crystal, system, functional, remark, result
amorphous phase of In-Ga-Zn-O with 10:1:1 cation stoichiometry, "Ga atom (neighbours O at 1.80, 1.83 and 1.84 Å; nearest metal Ga at 3.06 Å; 1.93 Å from the defect) with the most spin in its sphere at an O vacancy (charge +1; the missing O was bonded to 2 Ga and 1 Zn; nearest metals Ga at 1.8 Å, Ga at 1.9 Å, Zn at 2.1 Å, Ga at 3.2 Å and In at 3.5 Å)", HSE06 on r2SCAN geometries, a learned potential made the glass; it may ionize in a larger cell; this form is never the stable one in HSE06, s-projected atomic spin population (PAW sphere) 0.038 electrons; p component of the local spin magnetization in the PAW sphere 0.058 electrons; spin-up minus spin-down d occupation in the atom's PAW sphere 0.014 electrons
amorphous InGaO_x (In/Ga = 1/2), "In atom (neighbours O at 2.12, 2.12, 2.13, 2.17, 2.39 and 2.47 Å; nearest metal Ga at 3.19 Å; 4.44 Å from the defect) at an O vacancy (charge +1; the missing O was bonded to 3 Ga; nearest metals Ga at 1.6 Å, Ga at 1.9 Å, Ga at 2.2 Å, In at 3.2 Å and Ga at 3.7 Å)", LAK on r2SCAN geometries, a learned potential made the glass; this form is never the stable one in HSE06, s-projected atomic spin population (PAW sphere) 0.005 electrons; p component of the local spin magnetization in the PAW sphere 0.003 electrons; spin-up minus spin-down d occupation in the atom's PAW sphere 0.001 electrons
amorphous InGaZnO4, "Zn atom (neighbours O at 1.94, 1.98 and 2.06 Å; H at 1.72 and 1.74 Å; nearest metal Zn at 2.71 Å; 1.72 Å from the defect) at an O vacancy holding two H (charge +1; as two H on metals; the missing O was bonded to 1 Ga and 3 Zn; nearest metals Zn at 1.8 Å, Zn at 1.9 Å, Zn at 2.6 Å, Ga at 3.1 Å and In at 3.4 Å)", HSE06 on r2SCAN geometries, a learned potential made the glass; the structure isn't a minimum in HSE06; this form is never the stable one in HSE06, s-projected atomic spin population (PAW sphere) -0.012 electrons; p component of the local spin magnetization in the PAW sphere 0.001 electrons; spin-up minus spin-down d occupation in the atom's PAW sphere 0.069 electrons
amorphous GaZnO_x (Ga/Zn = 5/1), "Ga atom (neighbours O at 1.79, 1.83, 1.91 and 1.91 Å; nearest metal Ga at 2.99 Å; 2.95 Å from the defect) at interstitial H (charge 0; as H on metal; nearest metals Zn at 1.9 Å, Ga at 2.2 Å, Ga at 2.8 Å, Ga at 2.9 Å and Ga at 3.0 Å)", LAK on r2SCAN geometries, a learned potential made the glass; this form is never the stable one in HSE06, s-projected atomic spin population (PAW sphere) -0.001 electrons; p component of the local spin magnetization in the PAW sphere -0.002 electrons; spin-up minus spin-down d occupation in the atom's PAW sphere 0.000 electrons
amorphous InGaO_x (In/Ga = 3/1), "In atom (neighbours O at 2.03, 2.03, 2.10 and 2.13 Å; nearest metal Ga at 3.12 Å; 5.31 Å from the defect) at an O vacancy (charge +1; the missing O was bonded to 2 In and 1 Ga; nearest metals Ga at 2.0 Å, In at 2.3 Å, In at 2.4 Å, Ga at 2.9 Å and In at 3.5 Å)", LAK on r2SCAN geometries, a learned potential made the glass; it may ionize in a larger cell; this form is never the stable one in HSE06, s-projected atomic spin population (PAW sphere) 0.006 electrons; p component of the local spin magnetization in the PAW sphere 0.001 electrons; spin-up minus spin-down d occupation in the atom's PAW sphere 0.001 electrons
amorphous phase of In-Ga-Zn-O with 1:1:2 cation stoichiometry, "Ga atom (neighbours O at 1.85, 1.85, 1.88 and 1.89 Å; nearest metal Ga at 2.74 Å; 5.07 Å from the defect) at an O vacancy (charge +1; the missing O was bonded to 1 In, 1 Ga and 2 Zn; nearest metals In at 1.8 Å, Zn at 2.4 Å, Zn at 2.4 Å, Ga at 2.7 Å and Zn at 3.4 Å)", HSE06 on r2SCAN geometries, a learned potential made the glass; this form is never the stable one in HSE06, s-projected atomic spin population (PAW sphere) 0.003 electrons; p component of the local spin magnetization in the PAW sphere 0.004 electrons; spin-up minus spin-down d occupation in the atom's PAW sphere 0.001 electrons
amorphous In-Zn oxide (In:Zn = 2:1), "O atom (neighbours In at 2.10 Å (which has 6 O), In at 2.18 Å (6 O), In at 2.23 Å (6 O); 2.8 Å from the defect) at an O vacancy (charge +1; the missing O was bonded to 3 In; nearest metals In at 2.0 Å, In at 2.1 Å, In at 2.9 Å, In at 3.2 Å and In at 3.7 Å)", HSE06 on r2SCAN geometries, a learned potential made the glass; it may ionize in a larger cell; this form is never the stable one in HSE06, s-projected atomic spin population (PAW sphere) 0.008 electrons; p component of the local spin magnetization in the PAW sphere 0.029 electrons
amorphous InZnO_x (In/Zn = 1/2), "In atom (neighbours O at 2.13, 2.13, 2.17, 2.20, 2.25 and 2.35 Å; nearest metal Zn at 3.11 Å; 5.24 Å from the defect) at an O vacancy holding one H (charge 0; as H on metal; the missing O was bonded to 3 Zn; nearest metals Zn at 1.6 Å, Zn at 1.7 Å, Zn at 2.8 Å, Zn at 3.1 Å and In at 3.2 Å)", DFT (r2SCAN), a learned potential made the glass; this form is never the stable one in HSE06, s-projected atomic spin population (PAW sphere) 0.001 electrons; p component of the local spin magnetization in the PAW sphere 0.000 electrons; spin-up minus spin-down d occupation in the atom's PAW sphere 0.000 electrons
amorphous Ga2O3, "Ga atom (neighbours O at 1.82, 1.83, 1.89 and 1.93 Å; nearest metal Ga at 3.08 Å; 2.25 Å from the defect) at interstitial H (charge 0; as H on metal; nearest metals Ga at 1.8 Å, Ga at 2.2 Å, Ga at 2.6 Å, Ga at 2.8 Å and Ga at 3.4 Å)", DFT (r2SCAN), a learned potential made the glass; this form is never the stable one in HSE06, s-projected atomic spin population (PAW sphere) -0.005 electrons; p component of the local spin magnetization in the PAW sphere -0.008 electrons; spin-up minus spin-down d occupation in the atom's PAW sphere 0.001 electrons
amorphous Ga-Zn oxide (Ga:Zn = 1:1), "O atom (neighbours Ga at 1.82 Å (which has 4 O), Ga at 1.84 Å (3 O), Zn at 2.03 Å (4 O); 2.61 Å from the defect) at an O vacancy (charge +1; the missing O was bonded to 2 Ga and 1 Zn; nearest metals Zn at 1.5 Å, Ga at 1.8 Å, Ga at 3.0 Å, Ga at 3.1 Å and Ga at 3.3 Å)", HSE06 on r2SCAN geometries, a learned potential made the glass; this form is never the stable one in HSE06, s-projected atomic spin population (PAW sphere) 0.006 electrons; p component of the local spin magnetization in the PAW sphere 0.066 electrons
amorphous phase of In-Ga-Zn-O with 1:4:1 cation stoichiometry, "Ga atom (neighbours O at 1.87, 1.88, 1.97 and 2.00 Å; nearest metal Ga at 2.94 Å; 4.05 Å from the defect) with the most spin in its sphere at an O vacancy holding one H (charge 0; as H on metal; the missing O was bonded to 1 In, 2 Ga and 1 Zn; nearest metals Ga at 1.8 Å, Zn at 2.1 Å, In at 2.3 Å, Ga at 2.5 Å and Ga at 3.5 Å)", DFT (r2SCAN), a learned potential made the glass; it may ionize in a larger cell; this form is never the stable one in HSE06, s-projected atomic spin population (PAW sphere) 0.122 electrons; p component of the local spin magnetization in the PAW sphere 0.086 electrons; spin-up minus spin-down d occupation in the atom's PAW sphere 0.005 electrons
amorphous phase of In-Ga-Zn-O with 1:3:6 cation stoichiometry, "In atom (neighbours O at 2.11, 2.11, 2.12, 2.20 and 2.24 Å; nearest metal Zn at 3.10 Å; 8.13 Å from the defect) at an O vacancy (charge +1; the missing O was bonded to 1 In and 2 Zn; nearest metals In at 2.0 Å, Zn at 2.5 Å, Zn at 2.9 Å, Zn at 2.9 Å and Zn at 3.0 Å)", DFT (r2SCAN), a learned potential made the glass; it may ionize in a larger cell; this form is never the stable one in HSE06, s-projected atomic spin population (PAW sphere) 0.001 electrons; p component of the local spin magnetization in the PAW sphere 0.000 electrons; spin-up minus spin-down d occupation in the atom's PAW sphere 0.000 electrons
amorphous phase of In-Ga-Zn-O with 2:1:2 cation stoichiometry, "O atom (neighbours Zn at 1.97 Å (which has 4 O), Ga at 2.02 Å (5 O), In at 2.13 Å (5 O), In at 2.17 Å (4 O); 3.69 Å from the defect) at an O vacancy (charge +1; the missing O was bonded to 2 In and 2 Zn; nearest metals In at 2.3 Å, In at 2.3 Å, Zn at 2.7 Å, Zn at 3.1 Å and In at 3.7 Å)", HSE06 on r2SCAN geometries, a learned potential made the glass; it may ionize in a larger cell; this form is never the stable one in HSE06, s-projected atomic spin population (PAW sphere) 0.006 electrons; p component of the local spin magnetization in the PAW sphere 0.029 electrons
amorphous InGaO_x (In/Ga = 1/1), "Ga atom (neighbours O at 1.81, 1.81 and 1.83 Å; nearest metal Ga at 3.04 Å; 1.98 Å from the defect) with the most spin in its sphere at an O vacancy (charge +1; the missing O was bonded to 2 In and 1 Ga; nearest metals Ga at 2.0 Å, In at 2.1 Å, In at 2.2 Å, Ga at 3.7 Å and In at 3.7 Å)", DFT (r2SCAN), a learned potential made the glass; this form is never the stable one in HSE06, s-projected atomic spin population (PAW sphere) 0.038 electrons; p component of the local spin magnetization in the PAW sphere 0.052 electrons; spin-up minus spin-down d occupation in the atom's PAW sphere 0.010 electrons
amorphous InGaO_x (In/Ga = 1/5), "In atom (neighbours O at 2.06, 2.08, 2.09, 2.12 and 2.17 Å; nearest metal Ga at 3.13 Å; 4.52 Å from the defect) at an O vacancy (charge +1; the missing O was bonded to 3 Ga; nearest metals Ga at 1.7 Å, Ga at 2.7 Å, Ga at 2.7 Å, Ga at 3.2 Å and Ga at 3.3 Å)", HSE06 on r2SCAN geometries, a learned potential made the glass; this form is never the stable one in HSE06, s-projected atomic spin population (PAW sphere) 0.008 electrons; p component of the local spin magnetization in the PAW sphere 0.004 electrons; spin-up minus spin-down d occupation in the atom's PAW sphere 0.001 electrons
amorphous phase of In-Ga-Zn-O with 1:1:4 cation stoichiometry, "Zn atom (neighbours O at 2.00, 2.00, 2.03 and 2.05 Å; H at 1.76 Å; nearest metal Zn at 2.99 Å; 1.76 Å from the defect) at interstitial H (charge 0; as H on metal; nearest metals Zn at 1.8 Å, Zn at 1.9 Å, Zn at 2.9 Å, Zn at 2.9 Å and Ga at 3.2 Å)", DFT (r2SCAN), a learned potential made the glass; this form is never the stable one in HSE06, s-projected atomic spin population (PAW sphere) -0.011 electrons; p component of the local spin magnetization in the PAW sphere -0.001 electrons; spin-up minus spin-down d occupation in the atom's PAW sphere 0.065 electrons
amorphous phase of In-Ga-Zn-O with 2:1:1 cation stoichiometry, "H atom (neighbours Zn at 1.80 Å (which has 4 O), Zn at 1.90 Å (4 O), In at 2.02 Å (5 O); nearest O at 2.21 and 2.33 Å) with the most spin in its sphere at interstitial H (charge 0; as H on metal; nearest metals Zn at 1.8 Å, Zn at 1.9 Å, In at 2.0 Å, Zn at 2.4 Å and Ga at 3.2 Å)", HSE06 on r2SCAN geometries, a learned potential made the glass; this form is never the stable one in HSE06, s-projected atomic spin population (PAW sphere) 0.229 electrons
amorphous phase of In-Ga-Zn-O with 4:2:3 cation stoichiometry, "Zn atom (neighbours O at 1.87, 1.93 and 1.96 Å; nearest metal Zn at 2.85 Å; 2.19 Å from the defect) at an O vacancy (charge +1; the missing O was bonded to 1 In, 1 Ga and 2 Zn; nearest metals Ga at 1.9 Å, Zn at 2.2 Å, Zn at 2.2 Å, In at 2.9 Å and Ga at 3.2 Å)", LAK on r2SCAN geometries, a learned potential made the glass; this form is never the stable one in HSE06, s-projected atomic spin population (PAW sphere) 0.002 electrons; p component of the local spin magnetization in the PAW sphere 0.014 electrons; spin-up minus spin-down d occupation in the atom's PAW sphere 0.017 electrons
amorphous phase of In-Ga-Zn-O with 1:2:1 cation stoichiometry, "O atom (neighbours Ga at 1.89 Å (which has 4 O), Zn at 2.06 Å (4 O), In at 2.13 Å (6 O), Zn at 2.28 Å (5 O); 2.31 Å from the defect) at interstitial H (charge 0; as H on metal; nearest metals Zn at 1.7 Å, Ga at 2.3 Å, Ga at 2.6 Å, Ga at 2.9 Å and Ga at 3.0 Å)", LAK on r2SCAN geometries, a learned potential made the glass; this form is never the stable one in HSE06, s-projected atomic spin population (PAW sphere) 0.007 electrons; p component of the local spin magnetization in the PAW sphere 0.101 electrons
amorphous InZnO_x (In/Zn = 1/5), "Zn atom (neighbours O at 1.86, 1.90 and 1.95 Å; nearest metal Zn at 2.68 Å; 2.42 Å from the defect) at an O vacancy (charge +1; the missing O was bonded to 1 In and 3 Zn; nearest metals Zn at 2.0 Å, In at 2.0 Å, Zn at 2.3 Å, Zn at 2.4 Å and Zn at 3.6 Å)", HSE06 on r2SCAN geometries, a learned potential made the glass; this form is never the stable one in HSE06, s-projected atomic spin population (PAW sphere) 0.003 electrons; p component of the local spin magnetization in the PAW sphere 0.010 electrons; spin-up minus spin-down d occupation in the atom's PAW sphere 0.006 electrons
amorphous phase of In-Ga-Zn-O with 2:1:3 cation stoichiometry, "O atom (neighbours Zn at 1.96 Å (which has 3 O), Zn at 1.97 Å (4 O), In at 2.20 Å (4 O); 2.6 Å from the defect) at an O vacancy (charge +1; the missing O was bonded to 1 In and 2 Zn; nearest metals Zn at 1.6 Å, In at 2.0 Å, Zn at 2.5 Å, Zn at 3.3 Å and Zn at 3.4 Å)", DFT (r2SCAN), a learned potential made the glass; the structure isn't a minimum in HSE06; it may ionize in a larger cell; this form is never the stable one in HSE06, s-projected atomic spin population (PAW sphere) 0.013 electrons; p component of the local spin magnetization in the PAW sphere 0.112 electrons
amorphous Ga-Zn oxide (Ga:Zn = 2:1), "O atom (neighbours Ga at 1.86 Å (which has 4 O), Ga at 1.89 Å (3 O), Ga at 1.97 Å (4 O); 2.46 Å from the defect) at an O vacancy (charge +1; the missing O was bonded to 2 Ga and 2 Zn; nearest metals Ga at 1.8 Å, Ga at 2.0 Å, Zn at 2.5 Å, Zn at 2.5 Å and Zn at 2.8 Å)", LAK on r2SCAN geometries, a learned potential made the glass; this form is never the stable one in HSE06, s-projected atomic spin population (PAW sphere) 0.018 electrons; p component of the local spin magnetization in the PAW sphere 0.056 electrons
amorphous In-Ga-Zn oxide (In:Ga:Zn = 2:3:1), "O atom (neighbours Ga at 1.84 Å (which has 4 O), Ga at 1.85 Å (4 O), In at 2.16 Å (4 O); 2.43 Å from the defect) at an O vacancy (charge +1; the missing O was bonded to 2 In and 1 Ga; nearest metals In at 2.3 Å, In at 2.4 Å, Ga at 2.9 Å, In at 3.0 Å and Zn at 3.4 Å)", DFT (r2SCAN), a learned potential made the glass; it may ionize in a larger cell; this form is never the stable one in HSE06, s-projected atomic spin population (PAW sphere) 0.012 electrons; p component of the local spin magnetization in the PAW sphere 0.033 electrons
amorphous In-Ga-Zn oxide (In:Ga:Zn = 4:1:1), "O atom (neighbours Zn at 2.00 Å (which has 4 O), In at 2.12 Å (4 O), In at 2.16 Å (5 O), In at 2.32 Å (5 O); 3.01 Å from the defect) at an O vacancy (charge +1; the missing O was bonded to 3 In and 1 Zn; nearest metals In at 2.2 Å, In at 2.3 Å, Zn at 2.6 Å, In at 2.6 Å and Ga at 3.3 Å)", LAK on r2SCAN geometries, a learned potential made the glass; it may ionize in a larger cell; this form is never the stable one in HSE06, s-projected atomic spin population (PAW sphere) 0.012 electrons; p component of the local spin magnetization in the PAW sphere 0.052 electrons